Calculated properties

Formula  Case  Method  ⟨Ti–N⟩ [Å]  Closest intermolecular H···H contact [Å]  Minimum intermolecular C–H distance [Å]  Closest intermolecular C···C contact [Å]
solid Ti(C10H24N2P)2(NMe2)2 (C10H24N2P has SMILES CN(C)P(=[N-])(C(C)(C)C)C(C)(C)C)  P21/c molecular crystal with 4 formula units in the primitive unit cell  rev-vdW-DF2  1.907  2.16  2.84  3.52
solid Ti(C12H28N2Si2)2 (C12H28N2Si2 has SMILES C[Si](C)(C)[N-]C1CCCCC1[N-][Si](C)(C)C)  molecular crystal (space group P31, 3 formula units/primitive cell), hypothetical packing transplanted from the Zr analogue  rev-vdW-DF2  1.932  2.10  2.83  3.65